compound  symmetry  system  functional  remark  result  lab value
B1 lanthanum arsenide(001) slab  -  film thickness 15.3 Å  PBEsol  -  surface energy σ 0.65 J/m²  -
Ta3Nb2C5  Immm  (010) surface, 8.9 Å film  PBEsol  -  work function φ 3.66 eV  -
triclinic CuC₂N₂S₂  P-1  V_S (q = 0) defect, 28 atoms per supercell, pure elements as reference  PBE+D3(BJ)  -  E_form 1.55 eV  -
orthorhombic silicon carbide (SiC)  Ama2  (100) face, film thickness 8.6 Å  optB86b-vdW  doubtful: it includes the strain energy of another functional's geometry  surface energy σ 0.43 J/m²  SiC (hexagonal, P63mc): mean surface energy = 3 J/m²